Simulation summary

a-InGaO (In:Ga = 1:1), In atom (bonded to 5 O; to 6 O without the defect; 3.77 Å from the defect) at an O vacancy (charge +2; the missing O was bonded to 1 In and 2 Ga; nearest metals In at 2.1 Å, Ga at 2.2 Å, Ga at 2.3 Å, Ga at 2.7 Å and Ga at 3.2 Å) | LAK on r2SCAN geometries (remark: such values missed their lab check, which had only other elements; a learned potential made the glass; includes a lasting rearrangement of the glass) | quadrupole coupling C_Q of ¹¹⁵In -169 MHz
amorphous Si3N4 with surface densities of 4.3 NH2 and 4.3 NH per nm², reaction triazole → C2H2N3* + H* (by N-H scission, opening one of the surface's Si-N bonds; triazole = 1,2,4-triazole), 1.16 nm² cell, gas at 10 Pa | transition-state theory on rev-vdW-DF2//r2SCAN+rVV10 (remark: this method missed its lab check on sticking probabilities; a lower path may exist; an unconfirmed saddle; its edge-sharing tetrahedra may be unusually reactive; one patch of a glass that a learned potential made; the product can fall back, so it assumes a further step that takes 1 s; the slab has a lower form; with estimated vibrations) | log10 of the net rate per site in s⁻¹, ignoring competing reactions (150 °C) -4.2 | log10 of the net rate per site in s⁻¹, ignoring competing reactions (250 °C) -6.0 | log10 of the net rate per site in s⁻¹, ignoring competing reactions (350 °C) -7.3 | log10 of the net rate per site in s⁻¹, ignoring competing reactions (450 °C) -8.2